First-principles data

hafnon (HfSiO4), substitutional cadmium on the silicon site, in the growth that favours it most, with chemical potentials relative to the elements of -1.51 eV for Cd and -7.1 eV for Si | r²SCAN with HSE06 band edges + a polaron self-interaction correction (remark: not converged with the cell's size; not checked against measurements) | formation energy with Fermi level at valence band top (charge -1) 7.88 eV
C in Fd-3m, interstitial Zn, in the growth that favours it most, with chemical potentials relative to the elements of 0 eV for Zn | r²SCAN with HSE06 band edges (remark: a lower state may be missing; not converged with the cell's size; not checked against measurements) | formation energy with Fermi level at valence band top (charge -1) 21.35 eV
zinc blende AlP in F-43m, substitutional calcium on the aluminum site, in the growth that favours it most, with chemical potentials relative to the elements of -2.4 eV for Ca and -1.25 eV for Al | r²SCAN with HSE06 band edges (remark: not checked against measurements) | formation energy with Fermi level at valence band top (charge +1) 2.49 eV | formation energy with Fermi level at valence band top (charge -1) 3.51 eV | formation energy with Fermi level in mid gap 2.37 eV
monoclinic Al7BN8 in Cm, substitutional erbium on the aluminum site, an ordered alloy, on the 4b site with 4 N neighbours at a mean 1.90 Å, with chemical potentials relative to the elements of 0 eV for Er and 0 eV for Al | r²SCAN with HSE06 band edges (remark: not converged with the cell's size; the guest's 4f shell is frozen; not checked against measurements) | formation energy with Fermi level at valence band top (charge +2) -1.08 eV | formation energy with Fermi level at valence band top (charge 0) 1.08 eV | formation energy with Fermi level in mid gap 1.08 eV
Mg3CdTe4 in P-43m, Pt on Mg's site, an ordered alloy, with chemical potentials relative to the elements of 0 eV for Pt and 0 eV for Mg | r²SCAN+rVV10 with HSE06 band edges (remark: the defect may not keep this charge in a larger cell; an unsure finite-size correction; not checked against measurements) | formation energy with Fermi level at valence band top (charge +3) 3.18 eV
ferroelectric NbLiO3 in R3c, substitutional erbium on the lithium site, in the growth that favours it most, with chemical potentials relative to the elements of -4.85 eV for Er and -1.75 eV for Li | r²SCAN with HSE06 band edges + a polaron self-interaction correction (remark: the guest's 4f shell is frozen; not checked against measurements) | formation energy with Fermi level at valence band top (charge +1) -2.23 eV
1T-HfS2, substitutional gold on the hafnium site, in the growth that favours it most, with chemical potentials relative to the elements of -0.03 eV for Au and -5.1 eV for Hf | r²SCAN+rVV10 with HSE06 band edges (remark: not checked against measurements) | formation energy with Fermi level at valence band top (charge +1) 1.28 eV | formation energy with Fermi level at valence band top (charge 0) 1.88 eV | formation energy with Fermi level at valence band top (charge -1) 2.59 eV | formation energy with Fermi level in mid gap 1.66 eV
ordered inverse spinel SnZn2O4 in P4122, substitutional iridium on the zinc site, on the 4a site with 6 O neighbours at a mean 2.13 Å, in the growth that favours it most, with chemical potentials relative to the elements of 0 eV for Ir and -1.86 eV for Zn | r²SCAN with HSE06 band edges + a hydrogenic model with r²SCAN's band mass (remark: not checked against measurements) | formation energy with Fermi level at valence band top (charge 0) 1.56 eV
cubic ordered AlSb0.75As0.25 in P-43m, substitutional tellurium on the arsenic site, an ordered alloy, in the growth that favours it most, with chemical potentials relative to the elements of -0.88 eV for Te and -1.22 eV for As | r²SCAN+rVV10 with HSE06 band edges (remark: not checked against measurements) | formation energy with Fermi level at valence band top (charge +1) -0.77 eV | formation energy with Fermi level in mid gap -0.06 eV
rhombohedral LaAlO3 in R-3c, W on Al's site, in the growth that favours it most, with chemical potentials relative to the elements of 0 eV for W and -3.34 eV for Al | r²SCAN with HSE06 band edges (remark: the defect may not keep this charge in a larger cell; not checked against measurements) | formation energy with Fermi level at valence band top (charge -2) 13.14 eV | formation energy with Fermi level at valence band top (charge -3) 18.79 eV
sphalerite (ZnS), substitutional vanadium on the zinc site, in the growth that favours it most, with chemical potentials relative to the elements of -1.59 eV for V and -0.9 eV for Zn | r²SCAN with HSE06 band edges (remark: an unsure finite-size correction; not checked against measurements) | formation energy with Fermi level at valence band top (charge +3) -0.23 eV
Al2MgO4 spinel in Fd-3m, substitutional rhodium on the magnesium site, with the pure elements as reservoirs | hybrid DFT (HSE06) (remark: a hybrid suits this metal reservoir poorly; not checked against measurements) | formation energy with Fermi level at valence band top (charge -1) 11.56 eV | formation energy with Fermi level at valence band top (charge -3) 24.97 eV
triclinic ordered GeSe0.25S0.75 in P-1, substitutional tantalum on the germanium site, an ordered alloy, on the 2i site with 3 S neighbours at a mean 2.44 Å, with the pure elements as reservoirs | hybrid DFT (HSE06) (remark: a hybrid suits this metal reservoir poorly; not checked against measurements) | formation energy with Fermi level at valence band top (charge -1) 1.59 eV | formation energy with Fermi level at valence band top (charge -2) 3.10 eV
cubic ordered Mg0.25Zn0.75Se in P-43m, substitutional phosphorus on the magnesium site, an ordered alloy, with the pure elements as reservoirs | hybrid DFT (HSE06) (remark: not checked against measurements) | formation energy with Fermi level at valence band top (charge -1) 7.30 eV
tetragonal HfO2 in P42/nmc, substitutional nickel on the hafnium site, in the growth that favours it most, with chemical potentials relative to the elements of -1.31 eV for Ni and -9.07 eV for Hf | r²SCAN with HSE06 band edges (remark: not checked against measurements) | formation energy with Fermi level at valence band top (charge +5) -5.11 eV | formation energy with Fermi level at valence band top (charge +4) -3.67 eV | formation energy with Fermi level at valence band top (charge +3) -1.66 eV | formation energy with Fermi level at valence band top (charge +2) -0.37 eV | formation energy with Fermi level at valence band top (charge +1) 1.38 eV | formation energy with Fermi level at valence band top (charge 0) 2.88 eV
YAG (Al5Y3O12) in Ia-3d, lithium at an interstitial site, in the growth that favours it most, with chemical potentials relative to the elements of -0.6 eV for Li | r²SCAN with HSE06 band edges (remark: a lower state may be missing; not checked against measurements) | formation energy with Fermi level at valence band top (charge +1) -2.55 eV | formation energy with Fermi level in mid gap 0.58 eV
rutile SnO2 in P42/mnm, Pt on Sn's site, in the growth that favours it most, with chemical potentials relative to the elements of 0 eV for Pt and -3.41 eV for Sn | r²SCAN with HSE06 band edges (remark: not checked against measurements) | formation energy with Fermi level at valence band top (charge +1) -0.74 eV | formation energy with Fermi level at valence band top (charge 0) 0.48 eV | formation energy with Fermi level in mid gap 0.48 eV
2H-MoSe2 in P63/mmc, substitutional iodine on the selenium site, with the pure elements as reservoirs | hybrid DFT (HSE06) (remark: not converged with the cell's size; not checked against measurements) | formation energy with Fermi level at valence band top (charge 0) 2.05 eV
macedonite (TiPbO3), substitutional potassium on the lead site, in the growth that favours it most, with chemical potentials relative to the elements of -2.38 eV for K and -1.39 eV for Pb | r²SCAN with HSE06 band edges + a hydrogenic model with r²SCAN's band mass (remark: not checked against measurements) | formation energy with Fermi level at valence band top (charge 0) 1.10 eV
MgZnO2 in Pmc21, Mn on Zn's site, an ordered alloy, in the growth that favours it most, with chemical potentials relative to the elements of -0.68 eV for Mn and 0 eV for Zn | r²SCAN with HSE06 band edges (remark: the host itself is unstable; the chemical potentials are unsure; the defect may not keep this charge in a larger cell; an unsure finite-size correction; not checked against measurements) | formation energy with Fermi level at valence band top (charge +3) -2.55 eV
cristobalite-like GeSe2 in I-42d, Co on Ge's site, in the growth that favours it most, with chemical potentials relative to the elements of -0.5 eV for Co and -0.27 eV for Ge | r²SCAN+rVV10 with HSE06 band edges (remark: an unsure finite-size correction; not checked against measurements) | formation energy with Fermi level at valence band top (charge -4) 9.62 eV | formation energy with Fermi level at valence band top (charge -5) 11.80 eV
rhombohedral Bi2Te3, substitutional germanium on the bismuth site, in the growth that favours it most, with chemical potentials relative to the elements of 0 eV for Ge and -0.41 eV for Bi | r²SCAN+rVV10 with HSE06 band edges (remark: not checked against measurements) | formation energy with Fermi level at valence band top (charge -1) 0.68 eV | formation energy with Fermi level in mid gap 0.26 eV
rock salt PbSe, substitutional bismuth on the lead site, in the growth that favours it most, with chemical potentials relative to the elements of 0 eV for Bi and -0.6 eV for Pb | r²SCAN+rVV10 with HSE06 band edges + a hydrogenic model with r²SCAN's band mass (remark: not checked against measurements) | formation energy with Fermi level at valence band top (charge 0) 0.35 eV
GaP, substitutional niobium on the gallium site, in the growth that favours it most, with chemical potentials relative to the elements of -1.22 eV for Nb and -0.06 eV for Ga | r²SCAN with HSE06 band edges (remark: not checked against measurements) | formation energy with Fermi level at valence band top (charge +2) 1.99 eV | formation energy with Fermi level at valence band top (charge +1) 2.08 eV | formation energy with Fermi level at valence band top (charge 0) 2.63 eV | formation energy with Fermi level at valence band top (charge -1) 4.76 eV | formation energy with Fermi level in mid gap 2.63 eV
cubic ordered Ga0.25Al0.75P in P-43m, substitutional silver on the aluminum site, an ordered alloy, in the growth that favours it most, with chemical potentials relative to the elements of 0 eV for Ag and -1.42 eV for Al | r²SCAN with HSE06 band edges (remark: the defect may not keep this charge in a larger cell; not checked against measurements) | formation energy with Fermi level at valence band top (charge +2) 2.61 eV
rhombohedral Bi2Se3, substitutional antimony on the selenium site, on the 6c site with 3 Bi neighbours at a mean 2.85 Å, in the growth that favours it most, with chemical potentials relative to the elements of 0 eV for Sb and -0.71 eV for Se | r²SCAN+rVV10 with HSE06 band edges (remark: an unsure finite-size correction; not checked against measurements) | formation energy with Fermi level at valence band top (charge +5) -0.24 eV
hexagonal La2O3 in P-3m1, Ir on La's site, in the growth that favours it most, with chemical potentials relative to the elements of 0 eV for Ir and -6.75 eV for La | r²SCAN with HSE06 band edges (remark: not checked against measurements) | formation energy with Fermi level at valence band top (charge -2) 7.73 eV | formation energy with Fermi level at valence band top (charge -3) 12.09 eV | formation energy with Fermi level in mid gap 1.98 eV
cubic ordered In0.25Al0.75As in P-43m, substitutional chromium on the aluminum site, an ordered alloy, in the growth that favours it most, with chemical potentials relative to the elements of -0.02 eV for Cr and -0.48 eV for Al | r²SCAN with HSE06 band edges (remark: the defect may not keep this charge in a larger cell; not checked against measurements) | formation energy with Fermi level at valence band top (charge +2) 1.59 eV
rutile TiO2, substitutional cobalt on the titanium site, in the growth that favours it most, with chemical potentials relative to the elements of -1.77 eV for Co and -7.76 eV for Ti | r²SCAN with HSE06 band edges (remark: not converged with the cell's size; not checked against measurements) | formation energy with Fermi level at valence band top (charge -3) 7.34 eV
InAlP2 in P-4m2, Pt on In's site, in the growth that favours it most, with chemical potentials relative to the elements of -1.34 eV for Pt and -0.24 eV for In | r²SCAN with HSE06 band edges (remark: the defect may not keep this charge in a larger cell; not checked against measurements) | formation energy with Fermi level at valence band top (charge +3) 2.76 eV
wurtzite CdSe, argon at an interstitial site, in the growth that favours it most, with chemical potentials relative to the elements of 0 eV for Ar | r²SCAN+rVV10 with HSE06 band edges (remark: a lower state may be missing; not checked against measurements) | formation energy with Fermi level at valence band top (charge 0) 1.66 eV | formation energy with Fermi level in mid gap 1.66 eV